Computed values

1. underdense amorphous InGaZnO₄ of density 5.24 g/cm³, Zn atom (neighbours O at 1.95, 1.96 and 1.97 Å; nearest metal Zn at 2.79 Å; 2.14 Å from the defect) at an O vacancy with one H 3.8 Å away (charge 0; as H on metal; the missing O was bonded to 1 In and 2 Zn; the metals nearest to the vacant site are Zn at 1.8 Å, In at 1.9 Å, Zn at 2.1 Å, Zn at 2.5 Å and Zn at 3.2 Å): LAK on r2SCAN geometries (remark: a learned potential made the glass; this form is never the stable one in HSE06) net s spin on the atom (in its PAW sphere) 0.005 electrons, net p spin on the atom (in its PAW sphere) 0.016 electrons, net d spin on the atom (in its PAW sphere) 0.013 electrons